Calculated properties

According to transition-state theory on HSE06-D3(BJ)//r2SCAN+rVV10, TiI4 adsorbed on methylated amorphous SiO2 (a model of SiOCH), with 2.8 Si-CH3 and 1.4 OH per nm² (1.45 nm² cell) (remark: not checked against measurements; one patch of a glass that a learned potential made; the slab may have a lower form) has an Arrhenius E_a for molecular desorption at 250 °C of 0.80 eV, a decadic logarithm of the molecular desorption rate constant in s⁻¹ at 150 °C of 7.7, a decadic logarithm of the molecular desorption rate constant in s⁻¹ at 250 °C of 9.6, a decadic logarithm of the molecular desorption rate constant in s⁻¹ at 350 °C of 10.8 and a decadic logarithm of the molecular desorption rate constant in s⁻¹ at 450 °C of 11.7.